Task: estimate the r²SCAN+rVV10 result for La2Pd2S5 (space group P42/m).
Answer: mass per unit volume 5.43 g/cm^3, energy relative to competing phases 19 meV per atom and cohesion energy 5.24 eV atom⁻¹

Q: What does DFT-r2SCAN give for Co8 Ni3 Pt5 (space group P4/mmm)?
A: The mass per unit volume is 13.58 g/cm^3, the energy relative to competing phases is 29 meV per atom, the cohesion energy is 5.10 eV atom⁻¹ and the DOS at the Fermi level is 0.69 per eV per atom.